r²SCAN+rVV10 predicts that polar o-phase (Pca21) Hf₀.₅Zr₀.₅O₂(001) with CoAl(110) top and bottom contacts shorted together (8-cation-plane slab with ordered cations, CoAl in the CsCl structure epitaxially strained to the slab, atomically abrupt contacts, no domain walls, zero of polarization at cubic fluorite) (remark: this method missed its lab check; the electrode is strained by up to 6.9%; sensitive to spin; includes any change in the interface's bonding) has a ΔφBn on switching P from pointing toward the electrode to pointing away from it of -1.18 eV and an effective screening length λ of -0.076 angstrom. PBEsol with a finer k-mesh on r²SCAN+rVV10 geometries gives the SrVO₃(001)/Pca2_1-Hf₀.₅Zr₀.₅O₂(001)/SrVO₃(001) heterostructure in short circuit with VO₂ electrode termination at both interfaces (8 cation planes thick, ordered alloy, cubic perovskite SrVO3 strained to fit the film, abrupt single-domain model, polarization counted from cubic fluorite) (remark: the same calculation in r2SCAN+rVV10 missed its lab check; the electrode is strained by up to 6.8%; an electrode reconstructed; sensitive to spin; includes any change in the interface's bonding) a ΔφBn on switching P from pointing toward the electrode to pointing away from it of -0.36 eV. RPBE on r²SCAN+rVV10 geometries predicts that a PbTiO₃(001) thin-film capacitor (polar tetragonal P4mm phase) with Ni-terminated NiAl(001) electrodes at zero bias (short circuit) (16 cation planes thick, ending in TiO2 below and PbO above, CsCl-type NiAl strained to fit the film, abrupt single-domain model, at the top electrode) (remark: the same calculation in r2SCAN+rVV10 missed its lab check; carriers spilled into the film in r2SCAN+rVV10, so barriers and fields reflect a pinned band edge, not the interface; includes any change in the interface's bonding) has a ΔφBn on switching P from pointing toward the electrode to pointing away from it of 0.47 eV. TASK on r²SCAN+rVV10 geometries predicts that a tetragonal P4mm PbTiO₃(001) ferroelectric capacitor with Au(001) electrodes under short-circuit boundary conditions (17 cation planes, TiO₂ termination, fcc Au electrodes adopting the film's in-plane lattice, abrupt single-domain model) (remark: the same calculation in r2SCAN+rVV10 missed its lab check; the electrode is strained by up to 5.7%; sensitive to the k-mesh; a band edge is near the Fermi level in r2SCAN+rVV10, so carriers may spill into the film; includes any change in the interface's bonding) has a ΔφBn on switching P from pointing toward the electrode to pointing away from it of 1.06 eV. PBEsol on r²SCAN+rVV10 geometries gives (001)-oriented polar orthorhombic ZrO₂ (space group Pca2_1) between short-circuited titanium-terminated TiN(111) electrodes (monodomain film of 10 cation layers, rocksalt TiN electrodes strained to the film lattice, sharp interfaces, P relative to cubic fluorite) (remark: the same calculation in r2SCAN+rVV10 missed its lab check; a band edge is near the Fermi level in r2SCAN+rVV10, so carriers may spill into the film; electrons in the film probably pin an interface's barrier; includes any change in the interface's bonding) a ΔφBn on switching P from pointing toward the electrode to pointing away from it of 0.55 eV. r²SCAN+rVV10 predicts that a shorted metal-ferroelectric-metal structure of Pca2_1 Hf₀.₅Zr₀.₅O₂(001) with Mo(110) as top and bottom electrodes (8 cation planes thick, ordered alloy, bcc Mo strained to fit the film, abrupt single-domain model, polarization counted from cubic fluorite, with 1/2 O added for each outermost cation at its top interface, at the top electrode) (remark: this method missed its lab check; includes any change in the interface's bonding) has a ΔφBn on switching P from pointing toward the electrode to pointing away from it of -0.19 eV and an effective screening length λ of -0.016 angstrom. PBEsol with a finer k-mesh on r²SCAN+rVV10 geometries predicts that a wurtzite Ga₀.₆₇Sc₀.₃₃N(0001) film sandwiched between two W(110) electrodes under short-circuit boundary conditions (8 cation layers, ordered zigzag-chain alloy, bcc W electrodes lattice-matched to the film, monodomain) (remark: the same calculation in r2SCAN+rVV10 missed its lab check; an interface reacted; includes any change in the interface's bonding) has a ΔφBn on switching P from pointing toward the electrode to pointing away from it of -0.60 eV. TASK on r²SCAN+rVV10 geometries gives a shorted metal-ferroelectric-metal structure of Pca2_1 HfO₂(001) with Ir(111) as top and bottom electrodes (film: 8 cation layers, single domain, electrodes: FCC Ir strained to film, interfaces: abrupt, polarization reference: cubic fluorite) (remark: the same calculation in r2SCAN+rVV10 missed its lab check; the electrode is strained by up to 6.4%; includes any change in the interface's bonding) a ΔφBn on switching P from pointing toward the electrode to pointing away from it of -0.34 eV. PBEsol with a finer k-mesh on r²SCAN+rVV10 geometries gives (001)-oriented polar orthorhombic Hf₀.₅Zr₀.₅O₂ (space group Pca2_1) between short-circuited oxygen-terminated RuO₂(100) electrodes (8 cation planes thick, ordered alloy, rutile RuO2 strained to fit the film, abrupt single-domain model, polarization counted from cubic fluorite, with 1 O added for each outermost cation at its top interface, at the bottom electrode) (remark: the same calculation in r2SCAN+rVV10 missed its lab check; carriers spilled into the film in r2SCAN+rVV10, so barriers and fields reflect a pinned band edge, not the interface; sensitive to spin; includes any change in the interface's bonding) a ΔφBn on switching P from pointing toward the electrode to pointing away from it of 1.39 eV. LDA on r²SCAN+rVV10 geometries predicts that (001)-oriented polar orthorhombic Hf₀.₅Zr₀.₅O₂ (space group Pca2_1) between short-circuited nitrogen-terminated TiN(111) electrodes (8 cation planes thick, ordered alloy, rock-salt TiN strained to fit the film, abrupt single-domain model, polarization counted from cubic fluorite, with 1/2 H added for each outermost cation at its top interface, at the top electrode) (remark: the same calculation in r2SCAN+rVV10 missed its lab check; an electrode reconstructed; includes any change in the interface's bonding) has a ΔφBn on switching P from pointing toward the electrode to pointing away from it of -1.81 eV. LDA on r²SCAN+rVV10 geometries predicts that a shorted metal-ferroelectric-metal structure of Pca2_1 Hf₀.₅Zr₀.₅O₂(001) with Ag(110) as top and bottom electrodes (monodomain ordered-alloy ferroelectric 8 cation layers thick, fcc Ag constrained to its in-plane lattice, abrupt interfaces, polarization with respect to Fm-3m fluorite) (remark: the same calculation in r2SCAN+rVV10 missed its lab check; the electrode is strained by up to 6.8%; an electrode reconstructed; includes any change in the interface's bonding) has a ΔφBn on switching P from pointing toward the electrode to pointing away from it of 0.51 eV. r²SCAN+rVV10 predicts that a polar orthorhombic Hf₀.₅Zr₀.₅O₂(111) thin film (space group Pca2_1) with iridium (111) top and bottom electrodes shorted together (6 cation planes thick, ordered alloy, fcc Ir strained to fit the film, abrupt single-domain model, polarization counted from cubic fluorite, with 1/2 O removed for each outermost cation at its top interface, at the bottom electrode) (remark: this method missed its lab check; includes any change in the interface's bonding) has a ΔφBn on switching P from pointing toward the electrode to pointing away from it of -0.20 eV and an effective screening length λ of -0.027 angstrom. TASK on r²SCAN+rVV10 geometries predicts that a shorted capacitor of polar (Pca21) Hf0.5Zr0.5O2 (001) between Si-ended CoSi2(001) electrodes (8 cation planes thick, ordered alloy, fluorite-type CoSi2 strained to fit the film, abrupt single-domain model, polarization counted from cubic fluorite, with 1/2 O removed for each outermost cation at its top interface, at the top electrode) (remark: the same calculation in r2SCAN+rVV10 missed its lab check; the electrode is strained by up to 5.1%; includes any change in the interface's bonding) has a ΔφBn on switching P from pointing toward the electrode to pointing away from it of 0.56 eV. TASK on r²SCAN+rVV10 geometries predicts that a wurtzite Al₀.₆₇Sc₀.₃₃N(0001) film sandwiched between Ti-terminated TiN(111) electrodes under short-circuit conditions (8 cation planes thick, ordered alloy with zigzag chains of the rarer cation, rock-salt TiN strained to fit the film, abrupt single-domain model, with Pt in place of the metal of the electrode's first plane at its top interface, at the top electrode) (remark: the same calculation in r2SCAN+rVV10 missed its lab check; the electrode is strained by up to 5.6%; an electrode reconstructed; includes any change in the interface's bonding) has a ΔφBn on switching P from pointing toward the electrode to pointing away from it of -0.67 eV. spin-polarized r²SCAN+rVV10 on geometries relaxed without spin gives (001)-oriented polar orthorhombic Hf₀.₅Zr₀.₅O₂ (space group Pca2_1) between short-circuited tantalum-terminated TaN(111) electrodes (8 cation planes thick, ordered alloy, rock-salt TaN strained to fit the film, abrupt single-domain model, polarization counted from cubic fluorite, with 1/2 O removed and 1/2 F added for each outermost cation at its top interface, at the bottom electrode) (remark: the same calculation in r2SCAN+rVV10 missed its lab check; an electrode reconstructed; includes any change in the interface's bonding) a ΔφBn on switching P from pointing toward the electrode to pointing away from it of -0.90 eV. spin-polarized r²SCAN+rVV10 on geometries relaxed without spin predicts that a wurtzite-phase GaN(0001) capacitor with VO₂-terminated SrVO₃(001) top and bottom electrodes shorted together (8 cation layers thick, cubic perovskite SrVO₃ strained to match the film, single domain with abrupt interfaces) (remark: the same calculation in r2SCAN+rVV10 missed its lab check; an electrode reconstructed; sensitive to spin; a band edge is near the Fermi level in r2SCAN+rVV10, so carriers may spill into the film; includes any change in the interface's bonding) has a ΔφBn on switching P from pointing toward the electrode to pointing away from it of 1.99 eV.